Computed values

r2SCAN gives Ag5GaAl (Cmcm) an avg. Bader vol. (Ag) of 18.9 Å3, an avg. Bader vol. (Ga) of 15.9 Å3 and an avg. Bader vol. (Al) of 10.7 Å3.